Task: estimate the ωB97X-D3(BJ) result for the gas-phase protolysis Sn(CH3)4 + HBr → Sn(CH3)3Br + CH4.
Answer: 298 K reaction entropy at 1 bar 1.4 J/(mol K) and change in zero-point energy on reaction 10.2 kJ/mol

Q: What does ωB97X-D3(BJ) give for the gas-phase ligand exchange Al(C2H5)3 + SiCl(CH3)3 → Al(C2H5)2Cl + Si(CH2CH3)(CH3)3?
A: The 298 K reaction entropy at 1 bar is 5.6 J/(mol K) and the change in zero-point energy on reaction is 3.9 kJ/mol.

Q: What does ωB97X-D3(BJ) give for the gas-phase conversion of Ti(OH)₂Cl₂ to Ti(OH)₃Cl via protonolysis by H₂O with release of HCl?
A: The 298 K reaction entropy at 1 bar is 0.8 J/(mol K) and the change in zero-point energy on reaction is -8.1 kJ/mol.

Q: What does ωB97X-D3(BJ) give for the gas-phase addition Ta((CH₃)₃CN)(N(CH₃)₂)3 + HCl -> Ta((CH₃)₃CNH)(N(CH₃)₂)3Cl?
A: The 298 K reaction entropy at 1 bar is -152.3 J/(mol K) and the change in zero-point energy on reaction is 20.3 kJ/mol.

Q: What does ωB97X-D3(BJ) (ωB97X-V for some structures) give for the gas-phase oxidative addition Ru(PhEt) + HF → RuH(PhEt)F (PhEt: ethylbenzene)?
A: The 298 K reaction entropy at 1 bar is -151.5 J/(mol K) and the change in zero-point energy on reaction is 8.2 kJ/mol.

Task: estimate the ωB97X-D3(BJ) result for the gas-phase protolysis Ta((CH3)3CN)(N(CH3)2)3 + H2O2 → Ta((CH3)3CN)(N(CH3)2)2(OOH) + HN(CH3)2.
Answer: 298 K reaction entropy at 1 bar 8.5 J/(mol K) and change in zero-point energy on reaction 5.5 kJ/mol

Q: What does ωB97X-D3(BJ) give for the gas-phase reaction CpRh(CO)2 + HBr → RhBr(CO)₂ + C5H6?
A: The 298 K reaction entropy at 1 bar is 33.4 J/(mol K) and the change in zero-point energy on reaction is 8.1 kJ/mol.

Task: estimate the ωB97X-D3(BJ) result for the gas-phase silylation Ni(CH2CHCH2)Cp + Si2Cl6 → Ni(SiCl3)Cp + SiCl3CH2CHCH2 (remark: a ground state's spin is unsure).
Answer: 298 K reaction entropy at 1 bar 58.7 J/(mol K) and change in zero-point energy on reaction -1.5 kJ/mol

Task: estimate the ωB97X-D3(BJ) result for the gas-phase protolysis NbF5 + CH3SH → Nb(CH3S)F4 + HF.
Answer: 298 K reaction entropy at 1 bar -12.0 J/(mol K) and change in zero-point energy on reaction 0.5 kJ/mol

Q: What does PBE0-D3(BJ) give for the gas-phase reaction Y(NMe2)3 + H2O → Y(NMe2)2(OH) + HNMe2 (remark: not checked against measurements)?
A: The entropy of reaction, ΔS_rxn (T = 298 K, P = 1 bar) is 34 J/(mol K).

Q: What does ωB97X-D3(BJ) give for the gas-phase reaction MoO2(acac)2 + cyclo[NHSiH2NHSiH2] → MoO2(cyclo[NSiH2NHSiH2])(acac) + Hacac (second reactant: a molecular model of a silazane ring of two Si; surface modeled: silicon nitride; Hacac: acetylacetone (enol), acac: acetylacetonate) (remark: a structure keeps a stray imaginary mode)?
A: The 298 K reaction entropy at 1 bar is 25.0 J/(mol K) and the change in zero-point energy on reaction is 1.9 kJ/mol.

Task: estimate the ωB97X-D3(BJ) result for the gas-phase protolysis MoCl5 + CH3CH2OH → Mo(CH3CH2O)Cl4 + HCl.
Answer: 298 K reaction entropy at 1 bar -20.9 J/(mol K) and change in zero-point energy on reaction -10.0 kJ/mol